First-principles data

harmonic transition-state theory on r²SCAN+rVV10//rev-vdW-DF2 run on IrF* dissociation to Ir* and F* on Ir(211) at a preadsorbed O coverage of 11.0 nm⁻², slab area 1.09 × 10⁻¹⁴ cm² per cell (remark: the same calculation in rev-vdW-DF2 missed its lab check on clean surfaces' barriers; the layer rearranges into a higher form than its reference, and a lower one may exist; an adsorbed state may be short-lived; the barrier may be too high, as the path starts above the reactants' lowest state; the search may have missed a lower arrangement of the layer) finished: log10 kb (s⁻¹ per site, unit coverages) at 300 °C = 10.1
harmonic transition-state theory on optB88-vdW//rev-vdW-DF2 run on the reaction SiI2OCH(CH3)2* → CH3CH(CH3)O* + SiI2* on Si-terminated C49-TiSi2(021) (axes a < c < b) (remark: the same calculation in rev-vdW-DF2 missed its lab check on barriers; an adsorbate has partly split) finished: log10 kb (s⁻¹ per site, unit coverages) at 300 °C = 5.0
harmonic transition-state theory on rev-vdW-DF2 run on dissociation of SiH2I2* into SiHI2* and H* on the Si-terminated HfSi(210) surface (lattice parameters b < c < a) (remark: this method missed its lab check on barriers; an adsorbate has partly split; it probably has a faster way to split) finished: log10 kb (s⁻¹ per site, unit coverages) at 300 °C = 7.3
harmonic transition-state theory on RPBE//rev-vdW-DF2 run on the reaction HI* + O* → OH* + I* on Al-terminated γ-TiAl(110) (remark: a lower minimum than the products' lies just after the saddle) finished: log10 kb (s⁻¹ per site, unit coverages) at 300 °C = 7.4
harmonic transition-state theory on optB88-vdW//rev-vdW-DF2 run on the reaction HF* + O* → OH* + F* on Si-terminated tetragonal WSi2(112) (remark: the same calculation in rev-vdW-DF2 missed its lab check on barriers; the saddle is mainly another motion than the bond's breaking) finished: log10 kb (s⁻¹ per site, unit coverages) at 300 °C = -2.7
harmonic transition-state theory on optB88-vdW//rev-vdW-DF2 run on SiHOH* → SiOH* + H* on the Si-terminated tetragonal MoSi2(112) surface (remark: the same calculation in rev-vdW-DF2 missed its lab check on barriers; the surface itself rearranges) finished: log10 kb (s⁻¹ per site, unit coverages) at 300 °C = 5.2
harmonic transition-state theory on rev-vdW-DF2 run on CH3CH2OH* + Cl* → CH3CH2O* + HCl* on Cu(111) (remark: this method missed its lab check on barriers) finished: log10 kb (s⁻¹ per site, unit coverages) at 300 °C = 11.2
harmonic transition-state theory on r²SCAN+rVV10//rev-vdW-DF2 run on reaction Si2* → 2 Si* on Si-terminated TaSi2(10-12) (remark: the same calculation in rev-vdW-DF2 missed its lab check on barriers; the saddle has no imaginary mode on a rigid slab; the surface itself rearranges) finished: log10 kb (s⁻¹ per site, unit coverages) at 300 °C = 8.8
harmonic transition-state theory on optB88-vdW//rev-vdW-DF2 run on MoF6* + Al* → MoF5* + AlF* on Mo(110) (remark: the same calculation in rev-vdW-DF2 missed its lab check on barriers; the barrier may be too low, as DFT didn't follow the whole path) finished: log10 kb (s⁻¹ per site, unit coverages) at 300 °C = -10.4
harmonic transition-state theory on r²SCAN+rVV10//rev-vdW-DF2 run on reaction Al(CH3)3* → Al(CH3)2* + CH3* on Al/Ni-terminated NiAl(110) precovered with 7.5 Cl per nm², slab area 0.94 × 10⁻¹⁴ cm² per cell (remark: the same calculation in rev-vdW-DF2 missed its lab check on clean surfaces' barriers; the layer rearranges into a higher form than its reference, and a lower one may exist) finished: log10 kb (s⁻¹ per site, unit coverages) at 300 °C = 0.8
harmonic transition-state theory on optB88-vdW//rev-vdW-DF2 run on SiHCl(ads) → SiCl(ads) + H(ads) on the Ru(0001) surface (remark: the same calculation in rev-vdW-DF2 missed its lab check on barriers) finished: log10 kb (s⁻¹ per site, unit coverages) at 300 °C = 10.2
harmonic transition-state theory on r²SCAN+rVV10//rev-vdW-DF2 run on CO* → C* + O* on Ni/Si-terminated NiSi(111) (remark: the same calculation in rev-vdW-DF2 missed its lab check on barriers; the surface itself rearranges) finished: log10 kb (s⁻¹ per site, unit coverages) at 300 °C = -7.3
harmonic transition-state theory on RPBE//rev-vdW-DF2 run on CH2C(a) → CH2(a) + C(a), CoAl(110), Al/Co termination (remark: a lower minimum than the products' lies just after the saddle) finished: log10 kb (s⁻¹ per site, unit coverages) at 300 °C = 1.3
harmonic transition-state theory on r²SCAN+rVV10//rev-vdW-DF2 run on the reaction HCOOH* + F* → HCOO* + HF* on W(110) (remark: the same calculation in rev-vdW-DF2 missed its lab check on barriers; a lower minimum than the products' lies just after the saddle) finished: log10 kb (s⁻¹ per site, unit coverages) at 300 °C = 13.1
harmonic transition-state theory on RPBE//rev-vdW-DF2 run on Al(CH3CH(CH2)CH3)2Cl* → Al(CH3CH(CH2)CH3)Cl* + CH3CH(CH2)CH3* on the Al/Ir-terminated IrAl(110) surface finished: log10 kb (s⁻¹ per site, unit coverages) at 300 °C = 1.9, base-10 logarithm of the reactive sticking coefficient at 300 °C = -8.2
harmonic transition-state theory on RPBE//rev-vdW-DF2 run on reaction Al(CH3CH(CH2)CH3)2(Cp)* → Al(CH3CH(CH2)CH3)2* + (Cp)* on Al-terminated Al3Ti(110) finished: log10 kb (s⁻¹ per site, unit coverages) at 300 °C = 1.6, base-10 logarithm of the reactive sticking coefficient at 300 °C = -15.0
harmonic transition-state theory on optB88-vdW//rev-vdW-DF2 run on Mo(NH2)Br2_ads + H_ads → Mo(NH2)Br_ads + HBr_ads on Mo2N(001) (β phase, Mo/N-terminated) (remark: the same calculation in rev-vdW-DF2 missed its lab check on barriers; the program warned about an electronic state; close to its periodic image, so may depend on the cell's size; no saddle, and the path may rise further) finished: log10 kb (s⁻¹ per site, unit coverages) at 300 °C = 7.3
harmonic transition-state theory on rev-vdW-DF2 run on AlH(CH3)2Cl* + Cu* → AlH(CH3)Cl* + Cu(CH3)* on Al-terminated θ-CuAl2(001) (remark: this method missed its lab check on barriers; further bonds break past the saddle) finished: log10 kb (s⁻¹ per site, unit coverages) at 300 °C = 4.1
harmonic transition-state theory on RPBE//rev-vdW-DF2 run on SiI* → I* + Si* on Ni-terminated δ-Ni2Si(100) (b < a < c setting) (remark: the surface itself rearranges) finished: log10 kb (s⁻¹ per site, unit coverages) at 300 °C = 5.1
harmonic transition-state theory on RPBE//rev-vdW-DF2 run on the reaction CHC* → CH* + C* on Co/Si-terminated CoSi(100) (remark: the surface itself rearranges) finished: log10 kb (s⁻¹ per site, unit coverages) at 300 °C = 6.9
harmonic transition-state theory on r²SCAN+rVV10//rev-vdW-DF2 run on the reaction N2* → 2 N* on Si-terminated CoSi2(111) precovered with 16.1 Si per nm², 1.12 nm² cell (remark: the same calculation in rev-vdW-DF2 missed its lab check on clean surfaces' barriers; the surface itself rearranges; the products may have a lower form, or attract) finished: log10 kb (s⁻¹ per site, unit coverages) at 300 °C = 2.2
harmonic transition-state theory on optB88-vdW//rev-vdW-DF2 run on reaction Rh(MeCp)(chd)* + O* → Rh(MeCp)* + cyclo[CH(O)CHCH2CH2CHCH]* on Rh(211), chd: 1,3-cyclohexadiene (remark: the same calculation in rev-vdW-DF2 missed its lab check on barriers; the barrier may be too low, as DFT didn't follow the whole path; DFT didn't follow the whole path) finished: log10 kb (s⁻¹ per site, unit coverages) at 300 °C = -5.7
harmonic transition-state theory on rev-vdW-DF2 run on the reaction TaCl5* + AlI3* → AlClI3* + TaCl4* on Al-terminated Al3Ta(110) (remark: this method missed its lab check on barriers; a bond is so stretched that an adsorbate may be little more than its pieces; the program warned about an electronic state; the path may rise further; a much lower path may exist; only an estimate, as no saddle converged; further bonds break past the saddle) finished: log10 kb (s⁻¹ per site, unit coverages) at 300 °C = -3.3
harmonic transition-state theory on RPBE//rev-vdW-DF2 run on elementary step *Al(acac)(CH3)2 → *Al(CH3)2 + *acac on Al3Sc(111) (Al/Sc-terminated), acac: acetylacetonate (remark: an earlier saddle may be higher) finished: log10 kb (s⁻¹ per site, unit coverages) at 300 °C = 4.6, base-10 logarithm of the reactive sticking coefficient at 300 °C = -15.2
harmonic transition-state theory on RPBE//rev-vdW-DF2 run on SiCl4* → SiCl3* + Cl* on the Si-terminated NiSi2(111) surface finished: log10 kb (s⁻¹ per site, unit coverages) at 300 °C = -3.9, base-10 logarithm of the reactive sticking coefficient at 300 °C = -14.9
harmonic transition-state theory on RPBE//rev-vdW-DF2 run on reaction Ti(CH3CH(CH3)O)2N* + H* → Ti(CH3CH(CH3)O)N* + CH3CH(CH3)OH* on N/Ti-terminated TiN(100) (remark: the saddle is only one stage's, and another may be higher; a lower minimum than the products' lies just after the saddle; DFT didn't follow the whole path) finished: log10 kb (s⁻¹ per site, unit coverages) at 300 °C = 9.8
harmonic transition-state theory on optB88-vdW//rev-vdW-DF2 run on H* + Nb(CH3)2* → CH4* + Nb(CH3)* on Si-terminated NbSi2(10-12) (remark: the same calculation in rev-vdW-DF2 missed its lab check on barriers; the surface itself rearranges; the saddle is only one stage's, and another may be higher; the path may not begin at the reactant's pose; DFT didn't follow the whole path) finished: log10 kb (s⁻¹ per site, unit coverages) at 300 °C = 1.1
harmonic transition-state theory on RPBE//rev-vdW-DF2 run on RuHCl3* → RuCl3* + H* on the Al-terminated RuAl(100) surface (remark: a bond is so stretched that an adsorbate may be little more than its pieces) finished: log10 kb (s⁻¹ per site, unit coverages) at 300 °C = 7.4
harmonic transition-state theory on r²SCAN+rVV10//rev-vdW-DF2 run on conversion of Ta(NH)I5* + H* to Ta(NH)I4* + HI* on the N termination of ε-TaN(10-11) (remark: the same calculation in rev-vdW-DF2 missed its lab check on barriers; the barrier may be far too high, as the path may not begin at the reactant's lowest pose; probably too high; only an estimate, as no saddle converged) finished: log10 kb (s⁻¹ per site, unit coverages) at 300 °C = -18.5